First-principles data

| Formula | Symmetry | System | Functional | Unit-cell edge length a [Å] | b-axis length [Å] | c-axis lattice parameter [Å] | Average of the 4 shortest interatomic distances from the doping site [Å] | ΔV/V (per-atom volumes) [%] |
|---|---|---|---|---|---|---|---|---|
| InGa4P2Sb3 | Cm | As substitutional on Sb (As_Sb) (next to 2 Ga and 2 In), sublattice concentration 1/9 | r²SCAN | 7.204 | 21.03 | 4.173 | 2.555 | -1.507 |